Simulation summary

compound & space group & case & functional & remark & result \\
\hline
hexagonal Sr₅Al₆ & P-6m2, hexagonal & v_Sr⁰ (14-fold site), supercell size: 33 atoms & r2SCAN+SOC & - & DOS within ~0.4 eV of EF 0.603 states/eV per atom \\
MgZn2-type Na₂Ba & - & Nᵢ⁰, supercell of 36 atoms, under barium-rich conditions & HSE06 & doubtful: it includes the strain energy of another functional's geometry & formation energy E_f 0.00 eV \\
PdAu & - & (100) thin film, film thickness ca. 9 Å, {0001} surface in the underlying hexagonal setting & TM & - & work function φ 5.28 eV \\
tetragonal RhNi₄ & I4/mmm, tetragonal & - & r2SCAN+rVV10 & - & calculated energy band gap 0.00 eV \\